First-principles data

LDA predicts that wurtzite ZnO with Be on 8.33% of the cation sites ((0001) film at -1% biaxial strain, one quasi-random Zn44Be4O48 cell, lowest unconstrained path found for polarization reversal in 48 formula units) (remark: not checked against measurements) has a polarization switching barrier of 68.0 meV per formula unit.
PBEsol gives the band of the symmetric N-H stretch of NH2 bonded to Si (2 modes per cell) at the reacting site after the step N-H* + HfCl4 → N-HfCl3* + HCl on β-Si3N4(10-10) functionalized with NH2 at 4.5/nm² and NH at 4.5/nm² (slab model with a cell area of 1.3 nm²) (remark: such values missed their lab check in r2SCAN+rVV10; the product may have lower forms) an intensity-weighted ⟨ν̃_harm⟩ of 3431 cm-1.
PBEsol gives randomly placed Pd atoms on Ru sites in RuAl [Pm-3m] (2.8 defects per 100 lattice sites, i.e. 6% of the Ru sublattice) a root-mean-square displacement of atoms from their ideal lattice positions of 0.03 Å and a greatest principal strain in any simulation cell with respect to the perfect crystal of equal volume, uncertain by ≤2 points of 0.1 %.
r2SCAN ΔSCF on r2SCAN+rVV10 geometries predicts that a C atom (bonded to 3 H and N; one of 8 alike) of intact adsorbed Hf(NMe2)4 on AlN(10-10) surface with every topmost Al capped by one OH and every topmost N by one H (surface coverage 1.08 nm⁻²) (remark: not checked against measurements; the surface is metastable, as it has a lower form; at best metastable, as a reacted form is lower) has a C 1s core-level shift (CLS) vs. C bonded to 3 H and N in gas-phase TDMAH, averaged over 8 such atoms of -0.96 eV, an initial-state contribution to the C 1s core-level binding-energy shift relative to C bonded to 3 H and N in gaseous Hf(NMe2)4, averaged over 8 such atoms of -0.08 eV and a screening contribution to the C 1s CLS relative to gas-phase TDMAHf (C bonded to 3 H and N, averaged over 8 such atoms) of -0.88 eV.
r2SCAN predicts that S diffusion along the coincidence interface of Cu(111) with bcc Ta(110) (14:10 coincidence cell, rotation angle 10.2°, Ta strained by 3.1% and -2.7%) (remark: this method missed its lab check; an idealized interface) has a total activation energy for diffusion along [-101] of 1.79 eV, a total activation energy for diffusion along [1-21] of 1.79 eV, an activation energy in the easiest direction minus the bulk value of 0.31 eV and a lowest grain-boundary diffusion activation energy relative to bulk, including the segregation energy of -1.15 eV.
HSE06 gives Ta on Zr's site next to a vacancy of O in monoclinic ZrO2 [P21/c] (charge 0, spin 1/2, on the O site with 4 Zr at a mean 2.21 Å, about C1 symmetry, nucleus: Zr with 6 O at 2.08 to 2.22 Å, 3.34 Å from the atom with the most spin) (remark: hardly checked against measurements for such a metal; the isotropic part is numerically unsure by about 3 MHz; the isotropic part lacks core polarization) a smallest-magnitude principal value of the ⁹¹Zr hyperfine tensor of 9.75 MHz, an intermediate-magnitude principal value of the ⁹¹Zr hyperfine tensor of 15.5 MHz and an A(⁹¹Zr) principal value (largest in magnitude) of 19.3 MHz.
r2SCAN gives an In atom (bonded to 6 O at 2.09 to 2.27 Å) in amorphous ternary oxide containing indium and gallium in a mole ratio of 2 to 1 (quenched sample no. 4, free of defects) (remark: such values missed their lab check, which had only other elements; a learned potential made the glass) a ¹¹⁵In C_Q of 215 MHz and an asymmetry parameter of the nuclear quadrupole interaction of 0.87.
harmonic transition-state theory on r2SCAN+rVV10//rev-vdW-DF2 gives the reaction Ni(dmap)* → Ni* + dmap* on Ni/Si-terminated NiSi(111) precovered with 10.4 O per nm² (1.16 nm² cell, dmap: 1-dimethylamino-2-propoxide) (remark: the same calculation in rev-vdW-DF2 missed its lab check on clean surfaces' barriers; the surface itself rearranges; the layer rearranges into a lower form than its reference; an adsorbed atom has sunk below the surface; the layer has a lower arrangement that the search missed; the search may have missed a lower arrangement of the layer; may include a further rebuilding of the surface; only an estimate, as no saddle converged; may be too fast, as any rise to the separated fragments isn't counted) a log10 of the backward rate constant in site⁻¹ s⁻¹ at 300 °C and unit coverages of -0.9.